DFT results

Q: What does r2SCAN on HSE06 geometries give for a nearest-neighbor V_Ga–O_N pair in hexagonal GaN (charge +1, spin 3/2, about Cs symmetry, nucleus: N with 4 Ga at 1.94 to 1.96 Å, 2.98 Å from the atom with the most spin, mean of 2 alike) (remark: a state with opposed spins is lower; the ground state is unsure; in a test radical the isotropic part was over 25% off the all-electron value)?
A: The ¹⁴N isotropic hyperfine coupling constant is 2.01 MHz and the dipolar hyperfine coupling T of ¹⁴N (A∥ = A_iso + 2T) is 0.96 MHz.

Q: What does DD-PBE0 on HSE06 geometries give for a nearest-neighbor O_i–C_N pair in beta-Si3N4 (charge 0, spin 1/2, on the N site with 3 Si at a mean 1.74 Å, about Cs symmetry, nucleus: N with 3 Si at 1.72 to 1.74 Å, 4.01 Å from the atom with the most spin, mean of 2 alike)?
A: The ¹⁴N isotropic hyperfine coupling constant is 1.11 MHz, the dipolar hyperfine coupling T of ¹⁴N (A∥ = A_iso + 2T) is 0.83 MHz, the e²Qq/h (¹⁴N) is -2.27 MHz and the net spin within the atom's Voronoi cell is 0.013 electrons.

Q: What does r2SCAN on HSE06 geometries give for a nearest-neighbor V_N–V_Al pair in wurtzite AlN (charge -1, spin 1/2, about Cs symmetry, nucleus: N with 4 Al at 1.84 to 1.93 Å, 3.13 Å from the atom with the most spin, mean of 2 alike) (remark: in a test radical the isotropic part was over 25% off the all-electron value)?
A: The ¹⁴N isotropic hyperfine coupling constant is 7.12 MHz and the dipolar hyperfine coupling T of ¹⁴N (A∥ = A_iso + 2T) is 1.70 MHz.

Q: What does r2SCAN on HSE06 geometries give for Al on Si's site in Si2N2O (Cmc21) (charge +1, spin 1, about C1 symmetry, nucleus: N with 2 Si at 1.69 to 1.71 Å and 1 Al at 1.79 Å, 2.9 Å from the atom with the most spin) (remark: in a test radical the isotropic part was over 25% off the all-electron value)?
A: The ¹⁴N isotropic hyperfine coupling constant is 4.29 MHz and the dipolar hyperfine coupling T of ¹⁴N (A∥ = A_iso + 2T) is 2.28 MHz.